DFT results

When a Ga atom (bonded to 4 O; 3.74 Å from the defect) at an O vacancy holding two H (charge +2; as one H on metal and a hydroxyl; the missing O was bonded to 1 In, 1 Ga and 1 Zn; nearest metals Ga at 1.8 Å, In at 2.1 Å, Zn at 2.6 Å, Ga at 3.1 Å and Zn at 3.8 Å) in underdense amorphous InGaZnO4 of density 4.75 g/cm³ is calculated with HSE06 on r2SCAN geometries (remark: such values missed their lab check; a learned potential made the glass), the nuclear quadrupole coupling constant C_Q of ⁷¹Ga is -23.5 MHz.